Calculated properties

We ran r2SCAN meta-GGA on carbon trapped by the silicon vacancy in orthorhombic IrSi (iridium monosilicide) (Pnma, no. 62) (carbon with 4 Ir in its first coordination shell) and found that its d_min(C-Ir) is 2.06 Å and its C offset from the closest perfect-lattice Si position (a vacancy) is 0.85 Å.

We ran r2SCAN meta-GGA on the Ti_Ir-C_i pair in cubic Ir (iridium) (Fm-3m, no. 225) (2.14 Å pair in a 108-site cell, 4 host atoms common to both first shells, C–Ir coordination number 5) and found that its d_min(C-Ir) is 1.98 Å.